titanium vanadium silicide (TiVSi) (space group P4/nmm), -2% strain applied along the [100] axis / hybrid DFT (HSE06) / computed band gap Eg 0.0 eV
lithium silver aluminum sulfide (LiAgAl2S4) (space group I-4) / DFT (r2SCAN) / computed band gap Eg 3.3 eV
Mg2LaHgP3 (space group P63/mmc) / WC / computed band gap Eg 0.0 eV
Lu3ScC2F4 (space group Cm) / hybrid DFT (HSE06) / computed band gap Eg 1.9 eV